Calculated properties

RbCdCrCl6 [#149], Ti_Cr defect, 1-in-6 replacement | PBEsol | substitutional energy: -1.92 eV
TiNb2Ru3 [#164], (11-20)-oriented surface, 6.6 Å slab | HSE06 | E_vac − E_F: 4.68 eV